Simulation summary

Stillinger-Weber (force field) run on trigonal Hg2 S1 Te1 (space group P3m1) finished: second-order elastic constant C44 = 15.99 GPa, polycrystalline Poisson's ratio ν (Hill average) = 0.357, polycrystalline P-wave velocity = 2.990 km s⁻¹, isotropic aggregate V_S = 1.409 km s⁻¹, elastic-constant Debye temperature T_D = 153.7 K